{"compound": "dried amorphous SiO2 surface with strained, exposed Si and a free OH density of 1.4 nm⁻²", "system": "O atom (in C2F3O2; bonded to C, and to Si of the surface) of reacted CF3COOH (split into C2F3O2 (on Si) and H (on O)), surface concentration Γ = 0.69 nm⁻²", "method": "HSE06 ΔSCF on r²SCAN+rVV10 geometries", "remark": "its lab check passed, but had no case like this; one small patch, and a learned potential made the glass; the surface is metastable, as it has a lower form; other products may be lower", "O 1s XPS binding energy referred to the vacuum level of the surface before adsorption and calibrated to a single measured peak [eV]": 539.82, "O 1s relative binding energy (substrate line set to zero) [eV]": 1.66}